GGA-PBEsol predicts that NbHfO4 in #7 has a mean distance between the niobium site and the 7 closest atoms of 2.108 Å.
GGA-PBE predicts that Zr2TiSnS8 in C2/m (+1.6% biaxial strain in the (100) plane) has a distance from Ti to its farthest first-shell neighbor of 2.468 Å and a relative change in the (100) interplanar spacing of -1.504 %.
r²SCAN gives Ag9In2Sn in P-3m1 a DOS within ~0.4 eV of E_F of 0.286 states/eV per atom.
SevenNet-0 (machine-learned potential) gives CaPbZr2O6 in P4/mmm an E_f of -2.76 eV per atom.